DFT results

When the point defect Nb_Mo (12-fold site) in tetragonal Mo3B2 in No. 127 (sublattice concentration 1/18) is calculated with PBEsol, the substitution energy is -0.23 eV. When the point defect La_Mg^× in tetragonal Mg2LaPt2 in No. 123 (pure-element reservoirs, 30-atom supercell) is calculated with r2SCAN, the formation energy is 0.99 eV. When Co3Cu3Ni2 in P2/m is calculated with SCAN+rVV10, the density of states within about 0.4 eV of the Fermi level is 0.685 states/eV per atom, the spin polarisation near the Fermi level is -57.36 % and the largest spin moment on one atom is 1.954 μB. When the point defect S_Te in tetragonal MgPd7As2Te2 in No. 139 (sublattice concentration 1/4) is calculated with N12, the density of states within about 0.4 eV of the Fermi level is 0.429 states/eV per atom.